Q: What does r2SCAN with the gap of HSE06, with independent particles give for Ca2NbO4 (space group Pbam)?
A: The highest principal long-wave refractive index is 2.10 and the energy of the single oscillator that stands for its dispersion is 6.1 eV.

Q: What does r2SCAN with the gap of HSE06, with independent particles give for tetragonal Ba4RbSb3O (space group No. 140)?
A: The highest principal long-wave refractive index is 2.67 and the energy of the single oscillator that stands for its dispersion is 3.9 eV.

Task: estimate the r2SCAN+rVV10 with the gap of HSE06, with independent particles result for wurtz-stannite CdCu2SiSe4.
Answer: highest principal long-wave refractive index 2.74 and energy of the single oscillator that stands for its dispersion 4.8 eV

Q: What does r2SCAN with the gap of HSE06, with independent particles give for orthorhombic Sb2S3 (space group No. 62)?
A: The highest principal long-wave refractive index is 3.78 and the energy of the single oscillator that stands for its dispersion is 3.6 eV.

Task: estimate the r2SCAN+rVV10 with the gap of HSE06, with independent particles result for orthorhombic barium cadmium sulfide Ba2CdS3 (space group No. 62).
Answer: highest principal long-wave refractive index 2.26 and energy of the single oscillator that stands for its dispersion 6.6 eV

Task: estimate the r2SCAN with the gap of HSE06, with independent particles result for tetragonal sodium tantalum nitride NaTaN2 (space group No. 122).
Answer: highest principal long-wave refractive index 2.32 and energy of the single oscillator that stands for its dispersion 6.3 eV

Q: What does r2SCAN with the gap of HSE06, with independent particles give for orthorhombic strontium tantalum oxide Sr2Ta2O7 (space group No. 63)?
A: The highest principal long-wave refractive index is 2.02 and the energy of the single oscillator that stands for its dispersion is 9.1 eV.